First-principles data

Calculations on the reaction O-[C3H9Si]* + MoO2Cl2 → O-MoO2Cl* + [C3H9Si]Cl at a full inhibitor layer of hexamethyldisilazane (bound by SiMe3(NHSiMe3) + H* → SiC3H9* + SiC3H11N; 2.7 per nm²), less one molecule per cell, on OH-terminated amorphous Al$_{2}$O$_{3}$ (7.2 OH nm⁻²) (1.11 nm² cell) with r2SCAN+rVV10 (remark: one patch of a glass that a learned potential made; the slab has a lower form) yield a transition-state Si–Cl distance (reacting atoms) of 2.38 Å, a transition-state Mo–O distance (reacting atoms) of 1.94 Å, a transition-state Si–O distance (reacting atoms) of 2.08 Å and a transition-state Mo–Cl distance (reacting atoms) of 2.56 Å.